Calculated properties

orthorhombic Ba1 Ga2 O3 S1 (Imm2) was studied in HSE06, where its computed band gap equals 4.38 eV.
Within HSE06, monoclinic Cs2 Si2 Te5 (C2/c) is found to have a computed band gap of 2.30 eV.
Within r²SCAN, C14 MoBe2 (P63/mmc) is found to have a computed band gap of 0.00 eV.
Within r²SCAN, elpasolite Rb2NaInF6 is found to have a computed band gap of 6.46 eV.